First-principles data

Ca-doped Sr4Ti3O10 (Ruddlesden-Popper phase, 2 Sr replaced per 2 formula units), lowest arrangement found, stress-free, space group Pc, the ideal Ruddlesden-Popper cell's axes a ≤ b, single domain at 0 K and fixed strain by r2SCAN+rVV10 with PBEsol's Born charges and ε∞ (remark: this method missed its lab check; the Ruddlesden-Popper cell can't hold tilts that may lower it; the cell is polar, so this may be a frozen ferroelectric's response) => lowest principal static permittivity 38.3, middle principal static permittivity 138, highest principal static permittivity 154